DFT results

According to ωB97M-V//ωB97X-D3(BJ), the fragmentation pathway [InCl2(NC4H8)]⁺ → InCl(NC4H8) + [Cl]⁺ (gas phase) (ligand: pyrrolidino) (remark: not checked against measurements; the ion is at best metastable) has a 0 K dissociation energy of 8.91 eV. At the ωB97M-V//ωB97X-D3(BJ) level, the gas-phase dissociation SnMe(OH)3⁺ → Sn(OH)3 + CH3⁺ (remark: not checked against measurements) shows a 0 K dissociation energy of 2.70 eV. According to ωB97M-V//ωB97X-D3(BJ), the gas-phase dissociation Ge(vinyl)3⁺ → Ge(vinyl)2 + C2H3⁺ (remark: not checked against measurements) has a 0 K dissociation energy of 4.60 eV. According to ωB97M-V//ωB97X-D3(BJ), the gas-phase dissociation SiH2MeCl⁺ → SiH2Cl + CH3⁺ (remark: not checked against measurements) has a 0 K dissociation energy of 3.21 eV. According to ωB97M-V//ωB97X-D3(BJ), the gas-phase dissociation StBu⁻ → (CH3)2CS + CH3⁻ (parent molecule: tert-butanethiyl radical) (remark: not checked against measurements) has a 0 K dissociation energy of 3.34 eV. At the ωB97M-V//ωB97X-D3(BJ) level, the gas-phase dissociation Ir(allyl)(CO)2⁺ → Ir(allyl)(CO)⁺ + CO (remark: not checked against measurements; far from the other functionals) shows a 0 K dissociation energy of 1.89 eV. According to ωB97M-V//ωB97X-D3(BJ), the gas-phase dissociation Rh(Me-amd)(CO)2⁻ → Rh(CO)2⁻ + Me-amd (Me-amd: N,N'-dimethylacetamidinato) (remark: not checked against measurements) has a 0 K dissociation energy of 2.24 eV. At the ωB97M-V//ωB97X-D3(BJ) level, the gas-phase dissociation TiCl3(NEt2)⁺ → TiCl3 + NEt2⁺ (rearranged) (remark: not checked against measurements; the ion is at best metastable) shows a 0 K dissociation energy of -0.56 eV. At the ωB97M-V//ωB97X-D3(BJ) level, the gas-phase dissociation Ga(NCO)⁺ → Ga⁺ + NCO (remark: not checked against measurements) shows a 0 K dissociation energy of 0.65 eV. At the ωB97M-V//ωB97X-D3(BJ) level, the gas-phase dissociation Zr(NMe2)(OH)3⁺ → Zr(NMe2)(OH)2⁺ + OH (remark: not checked against measurements) shows a 0 K dissociation energy of 3.87 eV. According to ωB97M-V//ωB97X-D3(BJ), the gas-phase dissociation Mg(allyl)2⁻ (rearranged) → Mg(allyl) + allyl⁻ (remark: not checked against measurements) has a 0 K dissociation energy of 2.02 eV. According to ωB97M-V//ωB97X-D3(BJ), the gas-phase dissociation BH(OiPr)⁺ → BH⁺ + OiPr (remark: not checked against measurements) has a 0 K dissociation energy of 8.97 eV. At the ωB97M-V//ωB97X-D3(BJ) level, the gas-phase dissociation ZnMe(O2CH)⁺ → Zn(O2CH) + CH3⁺ (remark: not checked against measurements) shows a 0 K dissociation energy of 3.06 eV. At the ωB97M-V//ωB97X-D3(BJ) level, the gas-phase dissociation HfCl(NH2)2⁻ → Hf(NH2)2⁻ + Cl (remark: not checked against measurements) shows a 0 K dissociation energy of 5.66 eV. According to ωB97M-V//ωB97X-D3(BJ), the gas-phase dissociation SiF2(OMe)⁻ → SiF2 + OCH3⁻ (remark: not checked against measurements) has a 0 K dissociation energy of 3.33 eV. According to ωB97M-V//ωB97X-D3(BJ), the gas-phase dissociation SeF6⁺ (in loosely held pieces) → SeF5 + F⁺ (remark: not checked against measurements) has a 0 K dissociation energy of 6.77 eV. According to ωB97M-V//ωB97X-D3(BJ), the gas-phase dissociation InMe(dmp)⁻ → In(dmp) + CH3⁻ (dmp: 3-dimethylaminopropyl) (remark: not checked against measurements) has a 0 K dissociation energy of 2.10 eV. At the ωB97M-V//ωB97X-D3(BJ) level, the dissociation of OF⁺ into O and F⁺ in the gas phase (remark: not checked against measurements) shows a 0 K dissociation energy of 7.03 eV. At the ωB97M-V//ωB97X-D3(BJ) level, the gas-phase dissociation InH3(NH3)⁻ (in loosely held pieces) → InH2(NH3) + H⁻ (remark: not checked against measurements) shows a 0 K dissociation energy of 2.44 eV. According to ωB97M-V//ωB97X-D3(BJ), the gas-phase dissociation Ta(NtBu)(NEt2)⁻ → Ta(NEt2)⁻ + NtBu (remark: not checked against measurements) has a 0 K dissociation energy of 6.34 eV. According to ωB97M-V//ωB97X-D3(BJ), rearranged CrO2H2⁺ → CrO2H + H⁺ (gas phase) (remark: not checked against measurements; unsure, as CCSD(T) disagrees; the double hybrid and the other functionals disagree) has a 0 K dissociation energy of 7.80 eV. According to ωB97M-V//ωB97X-D3(BJ), the breakup of free Fe(CO)4(PH3)⁻ (a cluster of weakly interacting fragments) into the Fe(CO)3(PH3)⁻ anion and neutral CO (remark: not checked against measurements; the double hybrid and the other functionals disagree) has a 0 K dissociation energy of 0.85 eV. According to ωB97M-V//ωB97X-D3(BJ), gas-phase fragmentation of the GaBr2I⁻ anion to I⁻ and neutral GaBr2 (remark: not checked against measurements) has a 0 K dissociation energy of 1.91 eV. According to ωB97M-V//ωB97X-D3(BJ), the gas-phase dissociation PMe2(SMe)⁻ → PMe(SMe) + CH3⁻ (remark: not checked against measurements; the ion is at best metastable) has a 0 K dissociation energy of 2.34 eV.